Computed values

Calculations on Al$_4$Ir$_3$Rh (space group I4/mmm) with r²SCAN yield a calculated band gap E$_g$ of 0.0 eV. Calculations on a CoCuNi(110) slab (space group P4mm) (5.2 Å slab) with HSE06 yield a calculated band gap E$_g$ of 0.0 eV. Calculations on AsBaGaRh$_2$ (space group I4mm) with HSE06 yield a calculated band gap E$_g$ of 0.0 eV. With HSE06, we obtain for a Ca$_2$YZn$_3$(110) slab (space group P4/mmm) (5.0 Å slab) a calculated band gap E$_g$ of 0.0 eV.